Computed values

Q: What does transition-state theory with Eckart tunneling on r2SCAN-D4//ωB97X-D3(BJ) give for the bimolecular gas-phase exchange AlF<sub>3</sub> + Zn(C<sub>2</sub>H<sub>5</sub>)<sub>2</sub> → Al(C<sub>2</sub>H<sub>5</sub>)F<sub>2</sub> + Zn(C<sub>2</sub>H<sub>5</sub>)F (remark: not checked against measurements; in ωB97M-V at 300 °C it's limited by the products' separation, so only an upper bound; part of the path wasn't followed, so the barrier may be higher; overstated, as the saddle lies below the reactants; the pair may be trapped as a complex)?
A: The base-10 logarithm of the limiting high-pressure rate constant k<sub>∞</sub> in cm³ molecule⁻¹ s⁻¹ at 100 °C is -15.8, the base-10 logarithm of the limiting high-pressure rate constant k<sub>∞</sub> in cm³ molecule⁻¹ s⁻¹ at 200 °C is -14.3, the base-10 logarithm of the limiting high-pressure rate constant k<sub>∞</sub> in cm³ molecule⁻¹ s⁻¹ at 300 °C is -13.3 and the base-10 logarithm of the limiting high-pressure rate constant k<sub>∞</sub> in cm³ molecule⁻¹ s⁻¹ at 400 °C is -12.6.

Q: What does transition-state theory with Eckart tunneling on PBE0-D3(BJ)//ωB97X-D3(BJ) give for the gas-phase reaction Hf(MeCp)2(CH3)2 + B(OH)(OSiH3)2 → Hf(OB(OSiH3)2)(MeCp)(CH3)2 + MeCpH (second reactant: a molecular model of boron's hydroxyl; surface modeled: silica; MeCpH: 1-methylcyclopentadiene) (remark: not checked against measurements; part of the path wasn't followed, so the barrier may be higher)?
A: The base-10 logarithm of the limiting high-pressure rate constant k<sub>∞</sub> in cm³ molecule⁻¹ s⁻¹ at 100 °C is -26.0, the base-10 logarithm of the limiting high-pressure rate constant k<sub>∞</sub> in cm³ molecule⁻¹ s⁻¹ at 200 °C is -24.0, the base-10 logarithm of the limiting high-pressure rate constant k<sub>∞</sub> in cm³ molecule⁻¹ s⁻¹ at 300 °C is -22.7 and the base-10 logarithm of the limiting high-pressure rate constant k<sub>∞</sub> in cm³ molecule⁻¹ s⁻¹ at 400 °C is -21.7.

Q: What does transition-state theory with Eckart tunneling on PW6B95-D3(BJ)//ωB97X-D3(BJ) give for the gas-phase reaction MoO2Br2 + HOSiH2OSiH2OH → MoO(OSiH2OSiH2OH)(OH)Br2 (second reactant: a molecular model of a pair of neighbouring silanols; surface modeled: silica) (remark: not checked against measurements; a proton relay through the neighboring OH wasn't searched, and can be far lower; another of the model's groups binds in the highest saddle, which may lie too low)?
A: The base-10 logarithm of the limiting high-pressure rate constant k<sub>∞</sub> in cm³ molecule⁻¹ s⁻¹ at 100 °C is -21.1, the base-10 logarithm of the limiting high-pressure rate constant k<sub>∞</sub> in cm³ molecule⁻¹ s⁻¹ at 200 °C is -20.2, the base-10 logarithm of the limiting high-pressure rate constant k<sub>∞</sub> in cm³ molecule⁻¹ s⁻¹ at 300 °C is -19.6 and the base-10 logarithm of the limiting high-pressure rate constant k<sub>∞</sub> in cm³ molecule⁻¹ s⁻¹ at 400 °C is -19.2.

Q: What does transition-state theory with Eckart tunneling on PW6B95-D3(BJ)//ωB97X-D3(BJ) give for the gas-phase formation of Nb(OOH)Cl4 and HCl from NbCl5 and H2O2 by protonolysis (remark: the same calculation in ωB97M-V missed its lab check on rates)?
A: The base-10 logarithm of the limiting high-pressure rate constant k<sub>∞</sub> in cm³ molecule⁻¹ s⁻¹ at 100 °C is -17.0, the base-10 logarithm of the limiting high-pressure rate constant k<sub>∞</sub> in cm³ molecule⁻¹ s⁻¹ at 200 °C is -16.4, the base-10 logarithm of the limiting high-pressure rate constant k<sub>∞</sub> in cm³ molecule⁻¹ s⁻¹ at 300 °C is -15.9 and the base-10 logarithm of the limiting high-pressure rate constant k<sub>∞</sub> in cm³ molecule⁻¹ s⁻¹ at 400 °C is -15.5.

Task: estimate the transition-state theory with Eckart tunneling on PW6B95-D3(BJ)//ωB97X-D3(BJ) result for the gas-phase reaction Al(CH3CH(CH3)O)(CH3)2 + SiH(NH2)3 → AlH(CH3)2 + Si(NH2)3(OCH(CH3)2) (second reactant: a molecular model of a hydride on nitride; surface modeled: silicon nitride) (remark: not checked against measurements; overstated, as the saddle lies below the reactants).
Answer: base-10 logarithm of the limiting high-pressure rate constant k<sub>∞</sub> in cm³ molecule⁻¹ s⁻¹ at 100 °C -15.7, base-10 logarithm of the limiting high-pressure rate constant k<sub>∞</sub> in cm³ molecule⁻¹ s⁻¹ at 200 °C -16.0, base-10 logarithm of the limiting high-pressure rate constant k<sub>∞</sub> in cm³ molecule⁻¹ s⁻¹ at 300 °C -16.1 and base-10 logarithm of the limiting high-pressure rate constant k<sub>∞</sub> in cm³ molecule⁻¹ s⁻¹ at 400 °C -16.2

Task: estimate the transition-state theory with Eckart tunneling on ωB97M-V//ωB97X-D3(BJ) result for the reaction of SiH<sub>3</sub>CH<sub>3</sub> with HCl to form SiH<sub>3</sub>Cl and CH<sub>4</sub> in the gas phase (remark: this method missed its lab check on rates).
Answer: base-10 logarithm of the limiting high-pressure rate constant k<sub>∞</sub> in cm³ molecule⁻¹ s⁻¹ at 100 °C -36.7, base-10 logarithm of the limiting high-pressure rate constant k<sub>∞</sub> in cm³ molecule⁻¹ s⁻¹ at 200 °C -31.6, base-10 logarithm of the limiting high-pressure rate constant k<sub>∞</sub> in cm³ molecule⁻¹ s⁻¹ at 300 °C -28.3 and base-10 logarithm of the limiting high-pressure rate constant k<sub>∞</sub> in cm³ molecule⁻¹ s⁻¹ at 400 °C -25.9

Task: estimate the transition-state theory with Eckart tunneling on r2SCAN-D4//ωB97X-D3(BJ) result for RhCl(CO)<sub>2</sub> + SiF<sub>2</sub> → Rh(SiClF<sub>2</sub>)(CO)<sub>2</sub> (insertion, gas phase) (remark: the same calculation in ωB97M-V missed its lab check on rates; in ωB97M-V at 300 °C it's limited by collisions, so only an upper bound; overstated, as the saddle lies below the reactants; may be far slower at low pressure).
Answer: base-10 logarithm of the limiting high-pressure rate constant k<sub>∞</sub> in cm³ molecule⁻¹ s⁻¹ at 100 °C -9.5, base-10 logarithm of the limiting high-pressure rate constant k<sub>∞</sub> in cm³ molecule⁻¹ s⁻¹ at 200 °C -9.5, base-10 logarithm of the limiting high-pressure rate constant k<sub>∞</sub> in cm³ molecule⁻¹ s⁻¹ at 300 °C -9.4 and base-10 logarithm of the limiting high-pressure rate constant k<sub>∞</sub> in cm³ molecule⁻¹ s⁻¹ at 400 °C -9.4

Q: What does transition-state theory with Eckart tunneling on CCSD(T)//ωB97X-D3(BJ) give for the gas-phase insertion SiH(CH3)3 + SiH2 → CH3SiH2SiH(CH3)CH3 (remark: the same calculation in ωB97M-V missed its lab check on rates; may be far slower at low pressure)?
A: The base-10 logarithm of the limiting high-pressure rate constant k<sub>∞</sub> in cm³ molecule⁻¹ s⁻¹ at 100 °C is -21.2, the base-10 logarithm of the limiting high-pressure rate constant k<sub>∞</sub> in cm³ molecule⁻¹ s⁻¹ at 200 °C is -19.7, the base-10 logarithm of the limiting high-pressure rate constant k<sub>∞</sub> in cm³ molecule⁻¹ s⁻¹ at 300 °C is -18.6 and the base-10 logarithm of the limiting high-pressure rate constant k<sub>∞</sub> in cm³ molecule⁻¹ s⁻¹ at 400 °C is -17.9.